First-principles data

[ωB97X-D3(BJ)] gaseous RhH(OAc)2⁺, doublet, cation of: bis(acetato)hydridorhodium: largest O–Rh–O bond angle = 177 deg